SrMg2InGe [I4mm], (100) surface, 6.8 Å film; r2SCAN; density of states within about 0.2 eV of the Fermi level: 0.440 states/eV per atom
TiTa2C2 [C2/c], (110) surface, 8.8 Å film; r2SCAN; density of states within about 0.2 eV of the Fermi level: 0.446 states/eV per atom
Zn$_{5}$NbZr$_{4}$ [P4/mmm, #123], (110) face, 9.5 Å thick film; r²SCAN+SOC; density of states within about 0.2 eV of the Fermi level: 0.759 states/eV per atom
BiCa$_{2}$Sb [R3m, #160]; LDA; density of states within about 0.2 eV of the Fermi level: 0.191 states/eV per atom; mean Fermi velocity: 2.831 10⁵ m/s
Pt$_{3}$Rh [I4/mmm, #139], (100) face, 3.9 Å thick film; r²SCAN+SOC (remark: doubtful); density of states within about 0.2 eV of the Fermi level: 1.474 states/eV per atom
Au4Ag3Al [P4/mmm]; r2SCAN; density of states within about 0.2 eV of the Fermi level: 0.261 states/eV per atom
WNiP$_{2}$ [P6$_{3}$/mmc, #194], (10$\bar{1}$0) face, 14.4 Å thick film; HSEsol; density of states within about 0.2 eV of the Fermi level: 0.333 states/eV per atom
B19 PtV, (001) face, 19.0 Å thick film; HSE06; density of states within about 0.2 eV of the Fermi level: 0.761 states/eV per atom
In$_{2}$Rh [Fm$\bar{3}$m, #225], (111) face, 10.9 Å thick film; LDA; density of states within about 0.2 eV of the Fermi level: 0.569 states/eV per atom
CuAu$_{2}$Y$_{3}$Mg$_{3}$ [P$\bar{6}$2m, #189], (10$\bar{1}$0) face, 6.5 Å thick film; HSE06; density of states within about 0.2 eV of the Fermi level: 0.690 states/eV per atom
ZrTaAlC [P63mc], (10-10) surface, 10.9 Å film; r2SCAN; density of states within about 0.2 eV of the Fermi level: 0.569 states/eV per atom
Al$_{2}$AuCa [Cmcm, #63], (001) face, 7.0 Å thick film; HSE06 (remark: doubtful); density of states within about 0.2 eV of the Fermi level: 0.459 states/eV per atom